First-principles data

acetic acid adsorbed on α-quartz SiO2(0001) with 9.7 F per nm², associative (non-dissociative) adsorption at 0.70 nm⁻²
functional: r2SCAN+rVV10
net Bader charge of the adsorbate: 0.03 e
adsorption-induced change in vacuum level, ΔE_vac: -0.49 eV

SiH2(NEt2)2 adsorbed on bare GaAs(110), associative (non-dissociative) adsorption at 0.55 nm⁻²
functional: r2SCAN+rVV10
net Bader charge of the adsorbate: 0.05 e
adsorption-induced change in vacuum level, ΔE_vac: -0.87 eV

CHCCHCHCHCCH adsorbed on Rh(100)
functional: rev-vdW-DF2
net Bader charge of the adsorbate: -0.72 e
work function change upon adsorption at one adsorbate per 1.16 nm²: -0.75 eV
highest harmonic vibrational frequency of the adsorbate: 3031 cm-1

Cl(ads) on tetragonal WSi2(112) with Si termination and 7.2 N(ads) per nm² already present, supercell area of 1.24 nm²
functional: rev-vdW-DF2
remark: the surface itself rearranges
net Bader charge of the adsorbate: -0.74 e
adsorption-induced work function change: 0.31 eV
highest harmonic vibrational frequency of the adsorbate: 338 cm-1

Ru(CH2CHCHCH2)(PhEt) adsorbed on Ru(10-15) precovered with 5.9 CO per nm², 1.69 nm² cell, PhEt: ethylbenzene
functional: rev-vdW-DF2
remark: an adsorbed state may be short-lived
net Bader charge of the adsorbate: -0.17 e
adsorption-induced work function change: -1.24 eV
highest harmonic vibrational frequency of the adsorbate: 3164 cm-1

H(ads) on Al3Ta(110) (Al termination, Ta precoverage 15.8 nm⁻²), supercell area of 1.4 nm²
functional: rev-vdW-DF2
net Bader charge of the adsorbate: -0.56 e
adsorption-induced work function change: 0.08 eV
highest harmonic vibrational frequency of the adsorbate: 1268 cm-1

MoCl5 adsorbed on freestanding monolayer h-BN, associative (non-dissociative) adsorption at 0.74 nm⁻²
functional: r2SCAN+rVV10
net Bader charge of the adsorbate: -0.03 e
adsorption-induced change in vacuum level, ΔE_vac: -0.32 eV
adsorbate spin magnetic moment from Hirshfeld partitioning (absolute value): 1.00 μ_B

CH3-precovered (6.5 nm⁻²), Al-terminated RuAl(100) with adsorbed Al(CH3)2, supercell area of 1.07 nm²
functional: rev-vdW-DF2
remark: the layer rearranges into a higher form than its reference, and a lower one may exist; an adsorbed state may be short-lived
net Bader charge of the adsorbate: 0.43 e
adsorption-induced work function change: -0.37 eV
highest harmonic vibrational frequency of the adsorbate: 3025 cm-1